Calculated properties

At the rVV10 level, HfRuI<sub>4</sub>Br<sub>2</sub> (C2/m) (remark: doubtful: the cell and its end members may not have kept one structure) shows a mixing enthalpy with respect to P-31m HfRuI<sub>6</sub> and P-31m HfRuBr<sub>6</sub> of -0.371 meV per atom.